{"compound": "ordered RhIn₀.₅Ga₀.₅", "space_group": "P4/mmm", "system": "(102) facet", "method": "r2SCAN", "γ_surf [J m-2]": 1.3}